First-principles data

| Formula | Symmetry | System | Theory | Result |
|---|---|---|---|---|
| Au4In3Sn3 | P3m1 | - | PET-OMat-S (machine-learned potential) | elastic constant C44 19.03 GPa; isotropic Poisson ratio (VRH) 0.366; longitudinal sound velocity vl (polycrystalline) 2.904 km/s; vt (polycrystal) 1.335 km/s; ΘD (elastic) 153.7 K |
| As₅Ga₃In₃P | #146 | - | MACE-MPA-0 (machine-learned potential) | elastic constant C44 23.11 GPa; isotropic Poisson ratio (VRH) 0.293; calculated Vickers hardness (empirical relation) 3.959 GPa; longitudinal sound velocity vl (polycrystalline) 4.218 km/s; vt (polycrystal) 2.280 km/s; ΘD (elastic) 254.7 K |
| Mn4Co8Ge3Si | R-3m | - | PET-OMat-S (machine-learned potential) | elastic constant C44 78.26 GPa; isotropic Poisson ratio (VRH) 0.304; longitudinal sound velocity vl (polycrystalline) 6.203 km/s; vt (polycrystal) 3.289 km/s; ΘD (elastic) 482.8 K |
| Ti6GaSi | P-6m2 | - | PET-OMAD-S (machine-learned potential) | elastic constant C44 71.86 GPa; isotropic Poisson ratio (VRH) 0.310; longitudinal sound velocity vl (polycrystalline) 5.976 km/s; vt (polycrystal) 3.134 km/s; ΘD (elastic) 419.4 K |
| BeHgPbSe₄ | #82 | - | PET-OMAD-S (machine-learned potential) | elastic constant C44 27.47 GPa; isotropic Poisson ratio (VRH) 0.295; longitudinal sound velocity vl (polycrystalline) 2.886 km/s; vt (polycrystal) 1.555 km/s; ΘD (elastic) 174.6 K |
| CuTaTi₂ | #139 | - | PET-OMat-S (machine-learned potential) | elastic constant C44 91.24 GPa; isotropic Poisson ratio (VRH) 0.310; longitudinal sound velocity vl (polycrystalline) 4.953 km/s; vt (polycrystal) 2.598 km/s; ΘD (elastic) 342.1 K |
| Pd₉Re₂Zr | #123 | - | PET-OMat-S (machine-learned potential) | elastic constant C44 98.27 GPa; isotropic Poisson ratio (VRH) 0.322; longitudinal sound velocity vl (polycrystalline) 4.729 km/s; vt (polycrystal) 2.426 km/s; ΘD (elastic) 323.6 K |
| MgO₆Sr₂U | #225 | - | r²SCAN | elastic constant C44 59.94 GPa; isotropic Poisson ratio (VRH) 0.286; longitudinal sound velocity vl (polycrystalline) 5.658 km/s; vt (polycrystal) 3.095 km/s; ΘD (elastic) 427.5 K |
| Cu₂LiS₄Sb | #121 | - | PET-MAD-S 1.6 (machine-learned potential) | elastic constant C44 32.92 GPa; isotropic Poisson ratio (VRH) 0.318; longitudinal sound velocity vl (polycrystalline) 4.709 km/s; vt (polycrystal) 2.431 km/s; ΘD (elastic) 297.9 K |
| BeCd₆Te₇ | #146 | - | PET-OMAD-S (machine-learned potential) | elastic constant C44 13.39 GPa; isotropic Poisson ratio (VRH) 0.338; longitudinal sound velocity vl (polycrystalline) 3.279 km/s; vt (polycrystal) 1.621 km/s; ΘD (elastic) 170.4 K |
| AgBa₂GaO₄ | #123 | on the lattice of Ba2ScAgO4 | SevenNet-0 (machine-learned potential) | elastic constant C44 19.18 GPa; isotropic Poisson ratio (VRH) 0.305; longitudinal sound velocity vl (polycrystalline) 4.193 km/s; vt (polycrystal) 2.221 km/s; ΘD (elastic) 279.1 K |
| Zn4Hg3Se3Te4 | R3m | - | PET-OMAD-S (machine-learned potential) | elastic constant C44 15.82 GPa; isotropic Poisson ratio (VRH) 0.341; longitudinal sound velocity vl (polycrystalline) 3.222 km/s; vt (polycrystal) 1.583 km/s; ΘD (elastic) 173.8 K |